First-principles data

HSE06 run on B₃AsO₆ [Cc, no. 9] finished: computed energy gap = 6.69 eV
HSE06 run on BeZn₂Si₃As₆ [Pna2₁, no. 33] finished: computed energy gap = 1.65 eV
HSEsol run on Bi₂Mg₁₆Cd₇Te₂₃ [P1, no. 1] finished: computed energy gap = 1.50 eV
HSE06 run on type-I clathrate Ge [Pm3̄n, no. 223] finished: computed energy gap = 1.85 eV
HSE06 run on In2Se5 [C2/m] finished: computed energy gap = 1.53 eV
vdW-DF-cx run on Sb(SeO₃)F₃ [P1̄, no. 2] finished: computed energy gap = 3.09 eV
HSE06 run on SrPbTe2 [P-3m1] finished: computed energy gap = 1.60 eV
r2SCAN+rVV10 run on Bi₃Mn₂SbSeS₇ [Cm, no. 8] finished: computed energy gap = 1.13 eV